We ran DFT-r2SCAN on a (100)-oriented surface of MgRh3Al2 (P4/mmm) (outermost layer a half layer of MgAl2, subsurface 3 Rh) and found that its outward relaxation of surface Mg atoms relative to the slab center is 0.06 angstrom and its outward relaxation of surface Al atoms relative to the slab center is -0.25 angstrom. We ran DFT-HSE06 on the Si_C–Al_Si complex in 4H-carborundum (remark: Al_Si–Si_C(+4) may not be converged) and found that its E(+4/+1) - E_VBM is 0.12 eV and its E_CBM - E(+4/+1) is 3.02 eV. We ran DFT-HSE06 on H_i in orthorhombic antiperovskite Ca3SiO (Pnma) and found that its E(+1/0) - E_VBM is 0.61 eV and its E_CBM - E(+1/0) is 0.00 eV. When Al_Zn in ordered Mg0.5Zn0.5Se (R3m) is calculated with DFT-HSE06, the E(+1/0) - E_VBM is 2.73 eV and the E_CBM - E(+1/0) is 0.04 eV.